DFT results

amorphous HfO2 sandwiched between TaN(001) electrodes with 4.8 additional O atoms/nm², O atom (bonded to 1 Hf at 1.98 Å and 3 Ta at 2.06 to 2.49 Å; 1.1 Å from the defect's centre; 1.2 Å outside the electrode's outer plane) at an N vacancy (0.3 Å outside the electrode's outer plane) in a stack; r²SCAN ΔSCF (remark: atoms' shifts narrowly missed their lab check; one small model of the interface; the stack has a lower, rebuilt form; includes a wider rearrangement of the stack; atoms move off their sites; the shift's zero is unsure by a few tenths of an eV); O 1s core-level shift relative to the mean binding energy 3 to 5.5 Å from the metal in defect-free amorphous HfO2 0.26 eV
clean m-ZrO2(-111), O atom (in C2F3O2; bonded to C, and to Zr of the surface; one of 2 alike) of reacted CF3COOH (split into C2F3O2 (on Zr) and H (on O)), adsorption density 0.75 nm⁻²; PBEsol ΔSCF on r²SCAN+rVV10 geometries (remark: not checked against measurements; other products may be lower); chemical shift ΔEb of the oxygen 1s binding energy relative to oxygen bonded to carbon in CF3COOH vapour -2.04 eV
low-density amorphous InGaZnO4 (4.75 g/cm³), hydroxyl's O at interstitial H (charge -1; with two electrons trapped on metals); LAK ΔSCF on r²SCAN geometries (remark: a learned potential made the glass; without the cell's charged background, about 0.2 eV higher per unit of positive charge; some sites may ionize in a larger cell; some sites aren't minima in HSE06; some sites include a lasting rearrangement of the glass; most sites are probably less stable than at charge +1); mean O 1s binding-energy shift of the 7 sites coordinated by 1 In and 1 Zn, referenced to the mean for O in the defect-free film 0.74 eV; mean O 1s binding-energy shift of the 4 sites coordinated by 1 In and 2 Zn, referenced to the mean for O in the defect-free film 1.66 eV
amorphous In-Ga oxide (In:Ga = 1:1), O atom (neighbours Ga at 1.87 Å (which has 4 O), In at 2.00 Å (4 O), In at 2.25 Å (5 O); 2.16 Å from the defect) at an O vacancy (charge +2; the missing O was bonded to 3 In and 1 Ga; nearest metals In at 2.3 Å, Ga at 2.4 Å, In at 2.6 Å, In at 2.8 Å and In at 3.8 Å); r²SCAN ΔSCF (remark: not checked against measurements; a learned potential made the glass; without the cell's charged background, about 0.2 eV higher per unit of positive charge); EB(O 1s) − ⟨EB(O 1s, defect-free film)⟩ 0.57 eV
amorphous ternary oxide containing indium and zinc in a mole ratio of 5 to 1, O atom (of a hydroxyl; neighbours Zn at 2.18 Å (which has 5 O), In at 2.27 Å (6 O), In at 2.37 Å (6 O); H at 0.970 Å; 0.97 Å from the defect) at interstitial H (charge -1; as a hydroxyl; nearest metals In at 2.4 Å, Zn at 2.5 Å, In at 2.7 Å, In at 2.9 Å and In at 2.9 Å); LAK ΔSCF on r²SCAN geometries (remark: a learned potential made the glass; it may ionize in a larger cell; metals trap two of the electrons, and in HSE06 such forms are almost never as stable as charge +1; without the cell's charged background, about 0.2 eV higher per unit of positive charge); EB(O 1s) − ⟨EB(O 1s, defect-free film)⟩ 1.44 eV
amorphous ternary oxide containing gallium and zinc in a mole ratio of 1 to 1, O atom (neighbours Ga at 1.79 Å (which has 4 O), Zn at 1.92 Å (4 O), Zn at 2.05 Å (5 O); 2.67 Å from the defect) at interstitial H (charge -1; as H on metal; nearest metals Ga at 1.6 Å, Zn at 1.7 Å, Zn at 2.7 Å, Ga at 2.7 Å and Ga at 3.2 Å); HSE06 ΔSCF on r²SCAN geometries (remark: not checked against measurements; a learned potential made the glass; usually not the lowest form at this charge; includes a lasting rearrangement of the glass; without the cell's charged background, about 0.2 eV higher per unit of positive charge); EB(O 1s) − ⟨EB(O 1s, defect-free film)⟩ -0.75 eV
amorphous phase of In-Ga-Zn-O with 3:1:1 cation stoichiometry, O atom (neighbours Ga at 1.87 Å (which has 4 O), In at 2.04 Å (5 O), In at 2.04 Å (4 O); 2.4 Å from the defect) at an O vacancy holding one H (charge +1; as H on metal; the missing O was bonded to 4 In; nearest metals In at 2.1 Å, In at 2.3 Å, In at 2.3 Å, In at 2.5 Å and In at 3.1 Å); HSE06 ΔSCF on r²SCAN geometries (remark: not checked against measurements; a learned potential made the glass; without the cell's charged background, about 0.2 eV higher per unit of positive charge); EB(O 1s) − ⟨EB(O 1s, defect-free film)⟩ 0.38 eV
amorphous Ga-Zn oxide (Ga:Zn = 1:2), O atom (neighbours Ga at 1.87 Å (which has 4 O), Ga at 1.88 Å (4 O), Ga at 1.91 Å (4 O)), defect-free, quenched sample 3; LAK ΔSCF on r²SCAN geometries (remark: not checked against measurements; a learned potential made the glass); EB(O 1s) − ⟨EB(O 1s, defect-free film)⟩ 1.08 eV
Pd(111) (clean surface), O atom (in C5MoO5; bonded to C and Mo) of reacted Mo(CO)6 (split into C5MoO5 (on Pd) and CO (on Pd)), adsorption density 0.95 nm⁻²; RPBE ΔSCF on r²SCAN+rVV10 geometries (remark: not checked against measurements; other products may be lower); core-level shift (CLS) of O 1s, after addition of the surface's pre-adsorption work function, with respect to O bound to C in the free hexacarbonylmolybdenum(0) molecule -3.39 eV
hydroxylated α-Al2O3(0001), with 15.3 bridging OH per nm², O atom (in C10H14IrO4; bonded to C and Ir; O-C 1.28 Å, O-Ir 2.04 Å) of the adsorbed product of the step O-H* + Ir(acac)3 → O-Ir(acac)2* + Hacac, coverage 0.73 per nm²; r²SCAN ΔSCF on r²SCAN+rVV10 geometries (remark: not checked against measurements; the product may have lower forms); core-level O 1s binding-energy shift (relative to O bonded to C and Ir in gaseous Ir(acac)3) -1.62 eV; initial-state part of the O 1s shift (relative to O bonded to C and Ir in gaseous Ir(acac)3) -0.97 eV; final-state (screening) part of the O 1s shift (relative to O bonded to C and Ir in gaseous Ir(acac)3) -0.65 eV
α-quartz SiO2, Ga_Si-Mg_Si pair, charge -1, atom: O with 1 O at 1.52 Å, 1 Ga at 1.97 Å and 1 Mg at 1.98 Å, 2.0 Å from the defect; HSE06 ΔSCF on r²SCAN geometries (remark: such values missed their lab check); O 1s core-level binding energy shift from the defect-free crystal 0.27 eV
bilayer of a-Al2O3 on top of a-In3GaZn2O8, O atom (bonded to 1 Zn at 1.95 Å and 2 In at 2.05 to 2.19 Å; 2.8 Å from the defect's centre; 6.5 Å into the amorphous In3GaZn2O8 from the other interface) at Al on In's site with added H (charge +1; 6.9 Å into the amorphous In3GaZn2O8 from the interface) in a stack; r²SCAN ΔSCF on HSE06 geometries (remark: atoms' shifts narrowly missed their lab check; one small model of the interface); O 1s chemical shift relative to the same atom in the absence of the defect 0.59 eV
amorphous Al2O3 on monolayer WSe2, O atom (bonded to 1 H at 0.96 Å and 1 Al at 1.76 Å with an angle of 111°; 2.9 Å from the defect's centre; 0.9 Å into the amorphous Al2O3 from the interface) at an O dangling bond (backed by one Al) (charge -1; 1.7 Å into the amorphous Al2O3 from the interface) in a stack; r²SCAN ΔSCF on HSE06+D3(BJ) geometries (remark: atoms' shifts narrowly missed their lab check; one small model of the interface; includes a wider rearrangement of the stack; a bond of the stack has broken; the defect has rebonded away from its first site); ΔEB(O 1s) referenced to the average line position inside the a-Al2O3 layer without the defect -1.45 eV
amorphous Al2O3 between Pt(111) electrodes, O atom (bonded to 3 Al at 1.81 to 1.84 Å; 4.4 Å into the amorphous Al2O3 from the electrode's outer plane) in a stack; r²SCAN ΔSCF (remark: atoms' shifts narrowly missed their lab check; one small model of the interface; the shift's zero is unsure by a few tenths of an eV); O 1s binding energy shift relative to the average in amorphous Al2O3 at 3 to 5.5 Å from the metal 0.43 eV
A-La2O3, Hf_La-H_i pair, charge 0, on the O site with 4 La at 2.37 to 2.45 Å, atom: O with 4 La at 2.31 to 2.59 Å and 3 O at 2.86 to 2.87 Å, part of the defect; HSE06 ΔSCF on r²SCAN geometries (remark: such values missed their lab check); O 1s core-level binding energy shift relative to the average over O sites in the perfect crystal -0.17 eV
monoclinic Ga2O3, C_O-Li_Ga pair, charge +2, on the O site with 3 Ga at 1.84 to 1.94 Å, the O site with 4 Ga at 1.87 to 2.07 Å and the Ga site with 6 O at 1.94 to 2.08 Å, atom: O with 1 C at 1.30 Å, 1 Ga at 2.01 Å and 1 Li at 2.25 Å, part of the defect; HSE06 ΔSCF on r²SCAN geometries (remark: such values missed their lab check); O 1s core-level binding energy shift relative to the average over O sites in the perfect crystal 2.38 eV
amorphous ternary oxide containing gallium and zinc in a mole ratio of 5 to 1, O atom (neighbours Ga at 1.87 Å (which has 4 O), Ga at 1.95 Å (5 O), Ga at 1.98 Å (4 O); 2.55 Å from the defect) at an O vacancy holding one H (charge -1; as H on metal; the missing O was bonded to 3 Ga; nearest metals Ga at 1.6 Å, Ga at 1.7 Å, Ga at 2.2 Å, Ga at 3.2 Å and Ga at 3.3 Å); LAK ΔSCF on r²SCAN geometries (remark: not checked against measurements; a learned potential made the glass; metals trap two of the electrons; without the cell's charged background, about 0.2 eV higher per unit of positive charge); EB(O 1s) − ⟨EB(O 1s, defect-free film)⟩ -0.25 eV
amorphous phase of In-Ga-Zn-O with 4:1:1 cation stoichiometry, O atom (neighbours Ga at 1.82 Å (which has 4 O), In at 2.08 Å (5 O), In at 2.11 Å (4 O); 2.57 Å from the defect) at an O vacancy (charge 0; the missing O was bonded to 2 In and 1 Ga; nearest metals In at 1.3 Å, In at 1.9 Å, Ga at 2.6 Å, Zn at 3.1 Å and In at 3.9 Å); HSE06 ΔSCF on r²SCAN geometries (remark: not checked against measurements; a learned potential made the glass); EB(O 1s) − ⟨EB(O 1s, defect-free film)⟩ -0.06 eV
a-Ta2O5 (4.7 OH/nm²), O atom (in C2H3O2; bonded to C, and to Ta of the surface) of reacted acetic acid (split into C2H3O2 (on Ta) and H (on O)), adsorption density 0.79 nm⁻²; HSE06 ΔSCF on r²SCAN+rVV10 geometries (remark: not checked against measurements; one small patch, and a learned potential made the glass; the surface is metastable, as it has a lower form; other products may be lower); chemical shift ΔEb of the oxygen 1s binding energy relative to oxygen bonded to carbon in AcOH vapour -1.78 eV
amorphous phase of In-Ga-Zn-O with 2:1:1 cation stoichiometry, O atom (of those within 4 Å) whose 1s level changes most at an O vacancy holding one H (charge -1; with two electrons trapped on metals); HSE06 ΔSCF on r²SCAN geometries (remark: not checked against measurements; a learned potential made the glass; without the cell's charged background, about 0.2 eV higher per unit of positive charge; most sites may ionize in a larger cell; some sites aren't minima in HSE06; some sites include a lasting rearrangement of the glass; most sites are probably less stable than at charge +1); average O 1s binding energy shift of 34 sites with respect to the O average in the defect-free film -0.27 eV; minimum ΔEB(O 1s) over 34 sites, referenced to the mean for O in the defect-free film -1.02 eV; O 1s chemical shift with respect to the average O 1s binding energy in the defect-free film, highest of 34 sites 0.64 eV; mean O 1s binding-energy shift of the 6 sites coordinated by 2 In and 1 Ga, referenced to the mean for O in the defect-free film -0.04 eV; mean O 1s binding-energy shift of the 3 sites coordinated by 2 In and 1 Zn, referenced to the mean for O in the defect-free film -0.86 eV; average O 1s chemical shift for oxygen bonded to 3 In (5 sites, relative to the mean oxygen binding energy in the defect-free film) -0.76 eV
bare (10-10)-oriented β-Si3N4 surface, O atom (bonded to 2 H, and to Si of the surface) of intact adsorbed H2O, adsorption density 0.76 nm⁻²; PBEsol ΔSCF on r²SCAN+rVV10 geometries (remark: not checked against measurements; less sure, as electrons probably drifted into a level that the hole pulls down); O 1s BE shift from O with 2 bonded H neighbors in H2O vapor 2.94 eV
amorphous phase of In-Ga-Zn-O with 10:1:1 cation stoichiometry, O atom (neighbours In at 2.05 Å (which has 5 O), In at 2.15 Å (6 O), In at 2.22 Å (6 O); 2.71 Å from the defect) at interstitial H (charge -1; as H on metal; nearest metals In at 1.8 Å, Zn at 2.2 Å, In at 2.8 Å, In at 3.2 Å and In at 3.2 Å); HSE06 ΔSCF on r²SCAN geometries (remark: not checked against measurements; a learned potential made the glass; usually not the lowest form at this charge; includes a lasting rearrangement of the glass; without the cell's charged background, about 0.2 eV higher per unit of positive charge); EB(O 1s) − ⟨EB(O 1s, defect-free film)⟩ -0.68 eV
amorphous In-Ga-Zn oxide (In:Ga:Zn = 1:3:6), O atom (neighbours Ga at 1.86 Å (which has 4 O), Ga at 1.88 Å (4 O), Zn at 1.90 Å (4 O)), defect-free, quenched sample 5; HSE06 ΔSCF on r²SCAN geometries (remark: not checked against measurements; a learned potential made the glass); EB(O 1s) − ⟨EB(O 1s, defect-free film)⟩ 0.69 eV
hydroxylated wurtzite ZnO(10-10) with 3.0 terminal OH, 3.0 bridging OH and 3.0 H2O per nm², O atom (in C5HF6O2; bonded to C) of reacted hexafluoroacetylacetone (enol) (split into C5HF6O2 (on Zn) and H (on O)), adsorption density 0.75 nm⁻²; r²SCAN ΔSCF on r²SCAN+rVV10 geometries (remark: not checked against measurements; other products may be lower); ΔEB(O 1s) vs. O bonded to C in gas-phase Hhfac -2.30 eV; initial-state part of the O 1s shift (relative to O bonded to C in gaseous Hhfac) -0.89 eV; final-state shift ΔEf of the O 1s level relative to O bonded to C in gaseous 1,1,1,5,5,5-hexafluoro-2,4-pentanedione -1.41 eV